Simulation summary

Calculations on Mo2HfCN2 (space group No. 139) with DFT (PBE) yield an average DOS within approximately ±0.2 eV of the Fermi level of 0.576 states/eV per atom.
Calculations on KPb2 (space group No. 227) with SevenNet-0 (machine-learned potential) (remark: without LO-TO splitting) yield an ω_max(Γ) of 78 cm-1.
With SevenNet-0 (machine-learned potential), we obtain for MgNiO2 (space group No. 156) (remark: without LO-TO splitting) an ω_max(Γ) of 506 cm-1.
With DFT (PBEsol), we obtain for Sr2RuSnO6 (space group No. 87) (under uniaxial strain of -1.6% in the [001] direction) an average DOS within approximately ±0.2 eV of the Fermi level of 0.467 states/eV per atom, a spin polarisation in the vicinity of the Fermi level of -99.46 %, a largest local magnetic moment (spin contribution) of 1.375 μ_B, a strain energy of 2.548 meV per atom and a uniaxial stress (tension positive) of -4.153 GPa.